Calculated properties

Ca2Au3AlGe4 (No. 115) | r2SCAN | mean Ca Bader volume 14.2 Å3 | mean Au Bader volume 25.9 Å3 | mean Al Bader volume 9.5 Å3 | mean Ge Bader volume 21.4 Å3
Ca3Bi2O7 (No. 36) | r2SCAN | mean Ca Bader volume 12.5 Å3 | mean Bi Bader volume 15.1 Å3 | mean O Bader volume 15.6 Å3
Ca2ZnAl2 (No. 71) | r2SCAN | mean Ca Bader volume 16.1 Å3 | mean Zn Bader volume 31.1 Å3 | mean Al Bader volume 27.9 Å3
Hf3V2Ga6 (No. 59) | r2SCAN | mean Hf Bader volume 15.3 Å3 | mean V Bader volume 12.6 Å3 | mean Ga Bader volume 18.8 Å3